First-principles data

crystal & system & theory & result \\
\hline
[MoCl$_{6}$]⁻ dissolved in water & octahedral, doublet & ωB97M-V/SMD//B3LYP-D4 with no outer waters & lowest Mo–Cl bond order (Wiberg) 0.75; largest WBI among the Mo–Cl bonds 0.81 \\
[MoCl$_{5}$(H$_{2}$O)] species in an aqueous medium & octahedral, doublet & ωB97M-V/SMD//B3LYP-D4 with no outer waters & lowest Mo–Cl bond order (Wiberg) 0.78; largest WBI among the Mo–Cl bonds 0.99; Wiberg bond index between molybdenum and the aqua ligand 0.30 \\